Crystal	Symmetry	Method	Theoretical least direct gap by G0W0 with spin-orbit coupling [eV]	Theoretical excess of the least direct gap over the band gap by G0W0 with spin-orbit coupling [eV]
Cd2HgSe2S	Cmc21, No. 36	G0W0 from r²SCAN (with r²SCAN's spin-orbit coupling added)	1.21	0.00
BeBaH2F2	Pnma, No. 62	G0W0 from r²SCAN (with r²SCAN's spin-orbit coupling added)	7.31	0.00
Al6MgAs4Se4	F-43m, No. 216	G0W0 from r²SCAN (with r²SCAN's spin-orbit coupling added)	2.56	0.00
spinel Ga2ZnO4	Fd-3m, No. 227	G0W0 from r²SCAN (with r²SCAN's spin-orbit coupling added)	5.23	0.25